First-principles data

DFT (PBEsol) predicts that a Zn_Ag center in Mo₅Ag₂ in I4/mmm (25% Zn) has an electronic density of states near the Fermi level (within about 0.4 eV) of 0.787 states/eV per atom. DFT (PBEsol) predicts that Cd5S4Se in I-4 has an average volume per atom of 25 Å³/atom. DFT (r2SCAN) predicts that a La_Y center in yttrium scandate in Pnma (1 in 8) has a substitution energy E_sub of 0.4 eV. DFT (r2SCAN) gives a P_Se center (next to 2 Ca and 4 La) in CaLa₃Se₄ in Cmmm (1 in 16) a substitution energy E_sub of 0.6 eV. SOGGA gives the (110) surface of MgAg2Cu in Fm-3m (6.7 Å film) (remark: doubtful: the k-mesh, or the interpolation on it, may be too coarse) a WF of 4.2 eV. hybrid DFT (HSE06) gives a neutral V_O center (site 1 of 2) in Mg₅NiO₆ in C2/m (36-atom cell, from the pure elements) (remark: doubtful: it includes the strain energy of another functional's geometry) an E_f of 6.4 eV. MACE-MPA-0 (machine-learned potential) gives an Ag_Au center (14-fold site) in Ca₃ScAu₄ in P4/mmm (1 in 16) a substitution energy E_sub of 0.9 eV. PBEsol+D4 predicts that the (11-20) Li₂UN₂ surface in P-3m1 (5.2 Å film) has an electronic density of states near the Fermi level (within about 0.2 eV) of 0.882 states/eV per atom, an electron spin polarization in an energy window around EF of 77.99 % and a largest atomic spin magnetic moment of 0.746 μ_B. PET-OMat-S (machine-learned potential) predicts that Ni₅Pt₄ in I4/mmm has a ΔHf of -0.1 eV/atom. DFT (PBEsol) predicts that CdPbHg₂Zn₂S₆ in P1 has a ΔHf of -0.4 eV/atom. r2SCAN+SOC gives the (110) ordered Hf₀.₈Zr₀.₂C surface in I4/m (15.5 Å film) a WF of 3.8 eV. DFT (PBEsol) predicts that a neutral V_Al center (next to 6 Al, 6 Ni and 2 Pt) in PtNi₃Al₄ in I4/mmm (32-atom cell, from the pure elements) has an E_f of 2.4 eV.